Crystal & Symmetry & Functional & Result \\
\hline
PtGa$_{2}$I$_{4}$Cl$_{4}$ & C2/m & r²SCAN+rVV10 & average QTAIM charge of Pt 0.03 e; average QTAIM charge of Ga 1.38 e; average QTAIM charge of I -0.11 e; average QTAIM charge of Cl -0.59 e \\
AgMn$_{3}$Sn$_{2}$S$_{8}$ & R3m & DFT-r2SCAN & average QTAIM charge of Ag 0.46 e; average QTAIM charge of Mn 1.31 e; average QTAIM charge of Sn 1.58 e; average QTAIM charge of S -0.94 e \\
FrNaFe2Cl8 & C2/m & r²SCAN+U+rVV10 & average QTAIM charge of Fr 0.91 e; average QTAIM charge of Na 0.89 e; average QTAIM charge of Fe 1.62 e; average QTAIM charge of Cl -0.63 e \\
La$_{2}$AuGe & P2$_{1}$/m & DFT-r2SCAN & average QTAIM charge of La 1.45 e; average QTAIM charge of Au -1.42 e; average QTAIM charge of Ge -1.49 e \\
Y$_{2}$CuAl & Fm-3m & DFT-r2SCAN & average QTAIM charge of Y 1.48 e; average QTAIM charge of Cu -1.25 e; average QTAIM charge of Al -1.72 e \\
Mg$_{2}$Ta$_{2}$O$_{7}$ & P-1 & DFT-r2SCAN & average QTAIM charge of Mg 1.76 e; average QTAIM charge of Ta 3.03 e; average QTAIM charge of O -1.37 e \\
Ca$_{2}$LaPt$_{2}$ & P2$_{1}$/m & DFT-r2SCAN & average QTAIM charge of Ca 1.25 e; average QTAIM charge of La 1.48 e; average QTAIM charge of Pt -1.99 e \\
Ca3AgC & P-1 & DFT-r2SCAN & average QTAIM charge of Ca 1.07 e; average QTAIM charge of Ag -2.12 e; average QTAIM charge of C -1.10 e \\